Simulation summary

Compound	Space group	System	Theory	Remark	Result
NiAu5	C2/m	-	GGA-PBEsol	-	calculated bandgap energy 0.00 eV
MgCd3S3Se	Pmmm	-	GGA-PBEsol	-	longitudinal acoustic velocity (polycrystalline average) 4.850 km/s; polycrystalline transverse sound velocity 2.636 km/s; elastic Debye temperature θ_D 323.1 K
Mn3Si	Fm-3m	Rh substituting for Si, 12.5% Rh	PBEsol+DMFT	doubtful: the result may owe much to the strain of another method's geometry	maximum PM-phase persistent d-shell moment 2.752 Bohr magnetons; largest unscreened (instantaneous) d-shell local moment 3.096 Bohr magnetons
Ga3Al2N4P	Cm, #8	substitutional mercury impurity at the aluminum site (Hg_Al) (site 1 of 2), 1/6 substitution	HSE	doubtful	total spin moment m_s of the cell 0.000 Bohr magnetons; maximum spin magnetic moment on a single atom 0.000 Bohr magnetons